Formula  Method  Remark  Result
one adsorbed Ni atom on the bare (100) surface of ZrN  r2SCAN+rVV10  the program warned about an electronic state  distance to the nearest N atom (at its lowest site) 1.83 Å; height above the clean surface's outermost atom (at its lowest site) 1.62 Å; Bader charge (at its lowest site) -0.58 e; magnitude of its Hirshfeld spin moment (at its lowest site) 0.88 μB
lone indium adatom on otherwise adsorbate-free β-Si₃N₄(0001)  r2SCAN+rVV10  the surface is metastable, as it has a lower form  distance to the nearest N atom (at the easiest hop's saddle) 2.44 Å; height above the clean surface's outermost atom (at the easiest hop's saddle) 1.20 Å; Bader charge (at the easiest hop's saddle) 0.70 e; magnitude of its Hirshfeld spin moment (at the easiest hop's saddle) 0.08 μB
a single In adatom on bare cubic TaN(100), distorted  rev-vdW-DF2  a soft, vacancy-free slab, unlike the real crystal  distance to the nearest N atom (at the easiest hop's saddle) 2.83 Å; height above the clean surface's outermost atom (at the easiest hop's saddle) 2.04 Å; Bader charge (at the easiest hop's saddle) 0.14 e; magnitude of its Hirshfeld spin moment (at the easiest hop's saddle) 0.00 μB